Relaxed structures from a DFT study of O on P's site next to a vacancy of Ga in GaP (F-43m)

They can include metastable forms, forms that only their symmetry keeps from distorting, and reference structures, such as a clean host or a free molecule. Many lattices were held, and may come from another functional. Learned potentials proposed many of the starting structures, and made any amorphous part.

A supercell with the defect (107 Ga, 1 O and 107 P atoms, charge -2), relaxed in r2SCAN:
215
Lattice="0 0 16.3558 0 16.3559 0 -16.3559 0 0" pbc="T T T"
Ga -8.184 2.714 0.006
Ga -2.725 2.706 0
Ga -10.916 5.445 0.005
Ga -5.451 5.448 0.002
Ga 0.001 5.447 0.006
Ga -13.637 8.195 0.002
Ga -8.182 8.179 0.002
Ga -2.712 8.193 0.013
Ga -10.923 10.904 -0.001
Ga -5.437 10.918 0.013
Ga -8.183 13.631 0.006
Ga -5.434 16.348 0.003
Ga -13.653 2.657 0.062
Ga -16.298 10.974 0.069
Ga -13.723 13.538 0.067
Ga -2.654 13.685 0.072
Ga -10.974 16.333 0.062
Ga -0.092 16.259 0.071
P -15.018 1.262 1.436
P -9.556 1.35 1.37
P -4.074 1.348 1.375
P -12.281 4.075 1.37
P -6.817 4.081 1.368
P -1.361 4.077 1.365
P -14.998 6.82 1.363
P -9.549 6.813 1.367
P -4.088 6.812 1.363
P -6.819 9.542 1.363
P -12.281 9.555 1.373
P -1.365 9.564 1.36
P -9.554 12.27 1.365
P -4.068 12.265 1.361
P -12.368 14.967 1.435
P -6.81 14.988 1.364
P -15.142 12.401 1.489
P -1.229 14.84 1.496
Ga -13.727 10.976 2.63
Ga -2.655 16.258 2.633
Ga -10.921 2.71 2.729
Ga -5.438 2.711 2.719
Ga 0.001 2.702 2.726
Ga -8.183 5.448 2.725
Ga -2.72 5.447 2.726
Ga -13.638 5.456 2.726
Ga -10.919 8.192 2.718
Ga -5.446 8.185 2.73
Ga -0.006 8.206 2.72
Ga -8.184 10.911 2.726
Ga -10.928 13.632 2.726
Ga -5.425 13.625 2.721
Ga -8.175 16.349 2.726
Ga -2.656 10.974 2.783
Ga -13.737 16.249 2.931
P -1.237 12.401 3.94
P -1.291 1.263 4.062
P -12.28 1.351 4.113
P -6.808 1.357 4.088
P -14.993 4.084 4.089
P -9.551 4.08 4.09
P -4.058 4.055 4.091
P -12.275 6.823 4.087
P -6.818 6.813 4.089
P -1.362 6.82 4.084
P -15.007 9.575 4.075
P -9.576 9.573 4.09
P -4.078 9.553 4.073
P -12.37 12.342 4.061
P -6.811 12.268 4.084
P -9.547 14.994 4.089
P -4.058 14.981 4.077
O -14.682 15.304 4.399
Ga -13.736 13.835 5.345
Ga -16.152 16.251 5.345
Ga -8.169 2.725 5.446
Ga -2.664 2.657 5.428
Ga -5.433 5.44 5.443
Ga -10.907 5.463 5.446
Ga 0 5.456 5.443
Ga -13.659 8.206 5.422
Ga -8.191 8.197 5.443
Ga -2.724 8.195 5.445
Ga -5.436 10.906 5.445
Ga -10.975 10.968 5.427
Ga -0.096 10.976 5.355
Ga -2.659 13.537 5.359
Ga -8.175 13.631 5.444
Ga -5.426 16.329 5.425
Ga -10.89 0.013 5.464
Ga -13.617 2.74 5.464
P -15.021 12.342 6.712
P -1.291 14.967 6.714
P -4.072 1.346 6.797
P -14.968 1.351 6.802
P -9.527 1.373 6.824
P -12.258 4.104 6.823
P -6.806 4.087 6.812
P -1.356 4.075 6.801
P -14.994 6.824 6.807
P -9.544 6.825 6.811
P -4.083 6.814 6.807
P -6.817 9.547 6.808
P -12.286 9.56 6.796
P -1.353 9.555 6.8
P -9.556 12.275 6.801
P -4.078 12.278 6.802
P -12.279 15.018 6.802
P -6.808 14.993 6.808
Ga -13.654 10.968 8.106
Ga -2.664 16.333 8.108
Ga -13.617 0.013 8.191
Ga -16.352 2.71 8.161
Ga -10.899 2.731 8.182
Ga -5.435 2.714 8.166
Ga -2.72 5.445 8.166
Ga -13.636 5.463 8.175
Ga -8.175 5.456 8.172
Ga -10.917 8.197 8.164
Ga -5.451 8.179 8.17
Ga -0.008 8.192 8.163
Ga -8.185 10.911 8.166
Ga -2.727 10.904 8.159
Ga -10.92 13.635 8.161
Ga -5.439 13.624 8.165
Ga 0.001 13.632 8.153
Ga -8.168 16.352 8.176
P -1.356 1.35 9.526
P -6.805 1.36 9.539
P -14.991 4.081 9.531
P -9.536 4.094 9.545
P -4.083 4.084 9.536
P -12.27 6.825 9.537
P -6.814 6.816 9.539
P -1.358 6.813 9.532
P -9.546 9.547 9.535
P -4.089 9.542 9.535
P -14.991 9.573 9.505
P -12.281 12.275 9.525
P -6.818 12.271 9.533
P -1.361 12.27 9.527
P -14.992 14.994 9.535
P -9.55 14.995 9.532
P -4.057 14.995 9.507
P -12.257 1.373 9.555
Ga -13.635 2.725 10.913
Ga -8.175 2.721 10.907
Ga -2.72 2.714 10.897
Ga -5.449 5.45 10.901
Ga -0.001 5.447 10.899
Ga -10.909 5.456 10.906
Ga -13.638 8.198 10.89
Ga -8.181 8.181 10.901
Ga -2.724 8.179 10.9
Ga -10.916 10.911 10.896
Ga -5.451 10.907 10.9
Ga 0.001 10.911 10.898
Ga -13.637 13.631 10.906
Ga -8.182 13.63 10.9
Ga -2.719 13.631 10.898
Ga -5.433 16.348 10.892
Ga 0.001 16.349 10.907
Ga -10.906 16.351 10.913
P -14.993 1.357 12.273
P -9.543 1.36 12.276
P -4.082 1.355 12.267
P -12.27 4.087 12.276
P -6.813 4.087 12.268
P -1.358 4.081 12.265
P -14.993 6.813 12.263
P -9.543 6.816 12.267
P -4.088 6.813 12.265
P -12.274 9.547 12.265
P -6.817 9.542 12.265
P -1.363 9.542 12.263
P -14.997 12.268 12.27
P -9.549 12.271 12.264
P -4.088 12.267 12.263
P -12.273 14.993 12.273
P -6.817 14.993 12.265
P -1.361 14.989 12.271
Ga -10.916 2.714 13.647
Ga -5.45 2.718 13.632
Ga -0.007 2.712 13.644
Ga -13.638 5.44 13.648
Ga -8.18 5.449 13.632
Ga -2.723 5.448 13.631
Ga -16.352 8.185 13.636
Ga -10.912 8.179 13.63
Ga -5.449 8.181 13.632
Ga -13.636 10.907 13.645
Ga -8.182 10.907 13.63
Ga -2.712 10.918 13.644
Ga -10.917 13.624 13.642
Ga -5.444 13.634 13.638
Ga -8.19 16.348 13.649
Ga -2.723 16.348 13.648
Ga -0.004 13.625 13.657
Ga -13.657 16.329 13.655
P -12.284 1.346 15.009
P -1.35 1.348 15.007
P -6.815 1.355 14.999
P -14.991 4.055 15.024
P -9.545 4.084 14.998
P -4.087 4.083 14.994
P -12.274 6.814 14.998
P -6.817 6.813 14.994
P -1.363 6.812 14.993
P -9.546 9.542 14.993
P -4.089 9.541 14.993
P -15.008 9.553 15.003
P -12.279 12.278 15.004
P -6.818 12.267 14.994
P -1.364 12.265 15.014
P -15.004 14.981 15.023
P -9.575 14.995 15.024
P -4.076 14.976 15.006
